* Sc₄AsTe₄ in C2/m: GGA-PBEsol DOS near EF (about ±0.2 eV) 0.312 states/eV per atom, modulus of rigidity (Hill average) 37.81 GPa, Young's modulus E in the Hill approximation 92.01 GPa, Voigt-Reuss-Hill Poisson ratio ν_VRH 0.217, polycrystalline longitudinal elastic wave velocity vl 4.321 km s⁻¹, vt (polycrystal) 2.599 km s⁻¹
* Al₄InP₂As₃ in I4̄m2, Cd_{In}, 1 in 5: r2SCAN0 (remark: doubtful) total spin magnetic moment of the cell 1 Bohr magnetons
* Al₂S₂Se in I4₁md: r²SCAN conduction-band effective mass 0.40 mₑ
* AlCo₆Ta in P6̄m2, neutral Ta_{Co} (site 2 of 2), 24-atom cell: N12 DOS near EF (about ±0.4 eV) 1.292 states/eV per atom, spin polarization ratio near the Fermi energy -8.24 %, total spin magnetic moment of the cell 3.89 Bohr magnetons, maximum site-projected spin moment 0.582 Bohr magnetons